Simulation summary

[r2SCAN+rVV10] ordered Hg0.375Zn0.625S0.625Se0.375 [#156], -1.2% biaxial strain in the (0001) plane: volume = 22.3 Å³ per atom
[HISS] LaCeIr2Ga6 [#38], +1% biaxial strain in the (001) plane: density of states within about 0.2 eV of the Fermi level = 0.511 states/eV per atom, energy relative to the unstrained cell = 1.243 meV/atom, mean in-plane stress, positive in tension = 1.030 GPa
[r2SCAN] Mg2PbGeP4 [I-4]: hole mass (harmonic mean over directions) = 0.400 m_e
[HLE17] PtPbSe [#29]: density of states within about 0.4 eV of the Fermi level = 0.296 states/eV per atom
[HSE06] Rb2NaAsF6 [Fm-3m]: theoretical band gap = 5.99 eV
[PBEsol] CaRhNi [#74]: bulk modulus = 124 GPa
[MACE-MPA-0 (machine-learned potential)] ordered Cd0.2Hg0.8Se0.8Te0.2 [#8] (remark: without LO-TO splitting): top optical phonon = 159 cm⁻¹
[r2SCAN] HfSiS4 [I41/amd]: mean electronic relative permittivity = 7.539, long-wavelength refractive index (mean over directions) = 2.746, birefringence (extraordinary less ordinary index) = 0.234